Calculations on neutral antisite Bi on the Se sublattice (Bi(Se)) (next to 6 Sb) in BiSb5Se3Te6 [P3m1] (45-atom cell, from the pure elements) with HSE06+D3(BJ) (remark: doubtful: it includes the strain energy of another functional's geometry) yield a formation enthalpy of 1.6 eV.
With GGA-PBEsol, we obtain for neutral antisite Ga on the Se sublattice (Ga(Se)) (next to 1 Co, 1 Ga and 2 V) in V3CoGaSe8 [R3m] (26-atom cell, from the pure elements) a formation enthalpy of 1.5 eV.
Calculations on a neutral Pd vacancy (V(Pd)) (next to 8 Pd and 4 Sc) in MgScPd6 [P4/mmm] (32-atom cell, from the pure elements) with SCAN (remark: doubtful: it includes the strain energy of another functional's geometry) yield a formation enthalpy of 1.6 eV.
Calculations on a neutral Co-on-Sc antisite in ScCoCuSn [F-43m] (32-atom cell, from the pure elements) with SevenNet-0 (machine-learned potential) yield a formation enthalpy of 2.4 eV.
With HSE, we obtain for the neutral O interstitial (O(i)) in V3Pd4 [P6/mmm] (28-atom cell, Pd-rich) (remark: doubtful: it includes the strain energy of another functional's geometry) a formation enthalpy of -2.4 eV.
With GGA-PBEsol, we obtain for neutral antisite As on the P sublattice (As(P)) (next to 3 Al and 1 In) in In5Al3P3As5 [Pm] (32-atom cell, from the pure elements) a formation enthalpy of 0.1 eV.
Calculations on a neutral In vacancy (V(In)) in InGa2AlSb4 [I-4] (32-atom cell, from the pure elements) with GGA-PBEsol yield a formation enthalpy of 2.2 eV.
Calculations on a neutral P vacancy (next to 2 B) in Ga3BNP3 [Amm2] (32-atom cell, from the pure elements) with r²SCAN yield a formation enthalpy of 3.9 eV.
Calculations on a neutral Ga vacancy (V(Ga)) (12-fold site) in YNi4Ga6 [P-6m2] (33-atom cell, from the pure elements) with r2SCAN+rVV10 yield a formation enthalpy of 2.0 eV.
With HSE, we obtain for a neutral La vacancy (V(La)) in BaLaTe2 [P4/mmm] (32-atom cell, from the pure elements) (remark: doubtful: it includes the strain energy of another functional's geometry) a formation enthalpy of 1.2 eV.
With HSE, we obtain for a neutral Pd vacancy (V(Pd)) (14-fold site) in Pd3Ni3Ag2Sn4 [P2/m] (24-atom cell, from the pure elements) (remark: doubtful: it includes the strain energy of another functional's geometry) a formation enthalpy of 1.3 eV.
With GGA-PBEsol, we obtain for neutral antisite Fe on the Mn sublattice (Fe(Mn)) in MnRuFeAl [R3m] (32-atom cell, from the pure elements) a formation enthalpy of 0.3 eV.
Calculations on the neutral C interstitial (C(i)) in YCu4Ga8 [C2/m] (26-atom cell, from the pure elements) with HSE (remark: doubtful: it includes the strain energy of another functional's geometry) yield a formation enthalpy of 2.5 eV.
Calculations on a neutral Cu vacancy (site 1 of 5) in Cu5Si [Cm] (36-atom cell, Cu-rich) with r²SCAN yield a formation enthalpy of 0.7 eV.
With r²SCAN, we obtain for a neutral O interstitial in Sc4O [Pm-3m] (35-atom cell, O-rich) a formation enthalpy of -6.6 eV.
With SevenNet-l3i5 (machine-learned potential), we obtain for the neutral O interstitial (O(i)) in hexagonal lanthanum bromide (24-atom cell, Br-rich) a formation enthalpy of -0.1 eV.
Calculations on a neutral In vacancy (V(In)) (site 5 of 6) in In6AlP4As3 [Cm] (42-atom cell, from the pure elements) with GGA-PBEsol yield a formation enthalpy of 3.1 eV.
With rVV10, we obtain for the neutral He interstitial (He(i)) in magnesium telluride [R-3m] (28-atom cell, Mg-rich) a formation enthalpy of 0.3 eV.
Calculations on a neutral Mo vacancy (V(Mo)) (next to 4 Nb and 4 Ta) in ordered Ta0.25Nb0.75Mo [Pmmm] (32-atom cell, from the pure elements) with r²SCAN yield a formation enthalpy of 3.4 eV.
With HSE, we obtain for a neutral La vacancy (V(La)) in LaAuOS [Cmme] (32-atom cell, from the pure elements) (remark: doubtful: it includes the strain energy of another functional's geometry) a formation enthalpy of 11.5 eV.
Calculations on a neutral Ru-on-Al antisite (10-fold site) in RuPtAl4 [R-3m] (24-atom cell, from the pure elements) with r²SCAN yield a formation enthalpy of 1.7 eV.
Calculations on a neutral Ge vacancy (V(Ge)) (site 2 of 2) in ordered Ge0.25Si0.75 [P31m] (72-atom cell, Si-rich) with r²SCAN (remark: doubtful) yield a formation enthalpy of 3.7 eV.
Calculations on a neutral Si vacancy (V(Si)) (site 6 of 6) in ordered Si0.5Sn0.5 [Pmm2] (24-atom cell, Si-rich) with GGA-PBEsol yield a formation enthalpy of 2.6 eV.
With SevenNet-0 (machine-learned potential), we obtain for a neutral Ir vacancy (V(Ir)) (4-fold site) in Cr2Ir3B5 [Imm2] (50-atom cell, from the pure elements) a formation enthalpy of 2.2 eV.
With GGA-PBEsol, we obtain for a neutral Ag vacancy (V(Ag)) in Fe2Pt9Ag [P4/mmm] (48-atom cell, from the pure elements) a formation enthalpy of 1.0 eV.
Calculations on a neutral native Rh interstitial (Rh(i)) in La6RhZn2 [P-62m] (27-atom cell, from the pure elements) with r2SCAN+SOC yield a formation enthalpy of -1.4 eV.
Calculations on a neutral Se vacancy (V(Se)) in RbPt2Se3 [R-3m] (24-atom cell, from the pure elements) with DFT-LDA (remark: doubtful: it includes the strain energy of another functional's geometry) yield a formation enthalpy of 2.9 eV.
With GAM, we obtain for a neutral C interstitial in Au4Al3 [I4/mmm] (35-atom cell, from the pure elements) (remark: doubtful: it includes the strain energy of another functional's geometry) a formation enthalpy of 5.5 eV.
Calculations on a neutral Ru vacancy (V(Ru)) in Y2RuPt3Ga4 [P-4m2] (40-atom cell, from the pure elements) with r²SCAN yield a formation enthalpy of 0.4 eV.
With HSE, we obtain for a neutral Cu vacancy (V(Cu)) in Y2AuCuSi2 [P-6m2] (24-atom cell, from the pure elements) (remark: doubtful: it includes the strain energy of another functional's geometry) a formation enthalpy of 1.3 eV.
With r²SCAN, we obtain for a neutral Ca vacancy (V(Ca)) in Rb4CaBr6 [R-3c] (44-atom cell, from the pure elements) a formation enthalpy of 9.2 eV.
With OFR2, we obtain for the neutral N interstitial (N(i)) in Y3Rh2 [R-3] (30-atom cell, from the pure elements) (remark: doubtful: it includes the strain energy of another functional's geometry) a formation enthalpy of -3.0 eV.